Simulation summary

compound & space group & system & functional & computed VBM–CBM gap [eV] & measured \\
\hline
MoRu7 & Fmm2 & - & HSE06 & 0.00 & - \\
ZrVW$_{4}$ & F$\bar{4}$3m & on the lattice of ZrNbW4 & HISS & 0.00 & - \\
Ba4ZnAl & P4/mmm & - & LDA & 0.00 & - \\
VOCl$_{2}$Br & C2/m & - & GW (G₀W₀@r²SCAN) & 2.52 & - \\
LiScSn$_{2}$O$_{6}$ & R3 & +2.4% uniaxial strain along [0001] & LDA & 2.60 & - \\
zinc-blende mercury telluride & - & -1.5% biaxial strain in the (001) plane & MN12-SX & 0.00 & unstrained HgTe (F-43m): band gap 0.0 eV (300 K) \\
ordered TaTiGe$_{0.5}$Si$_{0.5}$ & P4mm & on the lattice of Ta2V2GeSi & r²SCAN-L & 0.00 & - \\
TiVGe & P4/nmm & +1.2% shear strain between [001] and [110] & HSE06 & 0.00 & - \\
YRuCu & Imma & -2% biaxial strain in the (001) plane & HSE06 & 0.00 & - \\
Sc$_{4}$Ga$_{2}$CN & P$\bar{3}$m1 & - & LDA (VWN) & 0.00 & - \\
VPd$_{7}$ & I4/mmm & - & r2SCAN & 0.00 & - \\
HgRh$_{2}$NiC & P4/mmm & - & LDA & 0.00 & - \\
Si$_{2}$S$_{3}$O & C2 & +3% biaxial strain in the (010) plane & PBEsol & 3.17 & - \\
PdSe$_{2}$Br$_{6}$ & P$\bar{1}$ & at 4 GPa & HSE06+D3 & 1.95 & - \\
wurtzite aluminum arsenide & P6$_{3}$mc & -2.4% uniaxial strain along [0001] & RS-DDH & 2.16 & unstrained AlAs (F-43m): band gap 2.17 eV (300 K) \\
ordered LaOBr$_{0.25}$Cl$_{0.25}$I$_{0.5}$ & I4mm & - & HSE06 & 4.85 & - \\
HfWN & P31m & - & PBEsol & 0.00 & - \\
ordered Cd$_{0.25}$Hg$_{0.25}$Zn$_{0.5}$Te & Cm & +2% uniaxial strain along [100], other dimensions held & TASK & 1.21 & - \\
YVOSe$_{2}$ & C2/m & at 10 GPa & MS0 & 0.00 & - \\
Sr2Ca3Bi2O2 & P-4m2 & - & r²SCAN0 & 2.23 & - \\
Sr$_{3}$Sc$_{2}$O$_{5}$S & P4/mmm & - & B3PW91 & 5.06 & - \\
Ga$_{2}$BNSb$_{2}$ & Imm2 & - & HSE06 & 0.00 & - \\
Cd2Pb3S2Te3 & R3m & - & PBE0 & 1.36 & - \\
KGaO2 & P63/mmc & - & r2SCAN & 4.07 & - \\